Calculated properties

trigonal LiSr₂F₄ (lithium strontium fluoride) (space group P-3m1); r²SCAN; ΔE_f -3.6 eV atom⁻¹
rhombohedral intermetallic LaMg₂Ni₉ (space group R-3m); r²SCAN; largest atomic magnetic moment 0.45 μB; μ_0M_s 0.23 T; absolute spin polarisation at the Fermi level 50 %; energy by which FM order is favored over the best competing order 12 meV per magnetic atom
spinel MgMn₂O₄ (space group I4₁/amd); PBE+U; calculated bandgap energy 1.5 eV
monoclinic C₆H₆NBr₃ (space group P2₁/m); r2SCAN+D4; ΔE_f -0.1 eV atom⁻¹
orthorhombic CuVBr₄ (copper vanadium bromide) (space group Cmcm); r2SCAN+U+rVV10; ΔE_f -0.8 eV atom⁻¹
tetragonal Cs₃MnCl₅ (cesium manganese chloride) (space group I4/mcm); r2SCAN+U; cell volume per atom 35 A^3/atom
monoclinic Li₃Mg₂IrO₆ (lithium magnesium iridium oxide) (space group C2/m); r²SCAN; magnetic moment per atom 0.0 μB/atom
tetragonal LiRuBrF₅ (space group P4/n); r2SCAN+rVV10; largest atomic magnetic moment 1.52 μB; μ_0M_s 0.00 T; energy by which FM order is favored over the best competing order -39 meV per magnetic atom
GdThSi4 (space group P6/mmm); r²SCAN; mass per unit volume 7.01 g/cm³; energy above the lowest-energy combination of other phases 30 meV atom⁻¹; cohesive energy 5.36 eV atom⁻¹; total DOS at the Fermi energy 0.41 per eV per atom
monoclinic LiCuNbO₄ (lithium copper niobium oxide) (space group C2/c); r2SCAN+D4; mass per unit volume 4.82 g/cm³; energy above the lowest-energy combination of other phases 86 meV atom⁻¹
tetragonal CrF₃ (chromium fluoride) (space group P4₂/mnm); a study of an altermagnet's splitting in HSE06 (with r2SCAN+U's k-mesh correction) (remark: from a coarse k-mesh); HSE06 mean altermagnetic band splitting 0.016 eV
Ba2LuBiO6 (space group Fm-3m); r2SCAN+rVV10; energy above the lowest-energy combination of other phases -116 meV atom⁻¹
cubic Ba₂YPaO₆ (barium yttrium protactinium oxide) (space group Fm-3m); DD-r2SCANH with spin-orbit coupling; calculated bandgap energy 6.3 eV
trigonal Ba₃SrPa₂O₉ (barium strontium protactinium oxide) (space group P-3m1); HSE06; calculated direct band gap 5.29 eV
orthorhombic Mo₂SiS (space group Imm2), without spin polarization; GGA-PBE; mass per unit volume 7.07 g/cm³; cohesive energy 5.39 eV atom⁻¹; total DOS at the Fermi energy 0.47 per eV per atom
Co3Se4O10Cl2 (space group C2/m); r²SCAN; largest atomic magnetic moment 2.55 μB; μ_0M_s 0.12 T; energy by which FM order is favored over the best competing order -9 meV per magnetic atom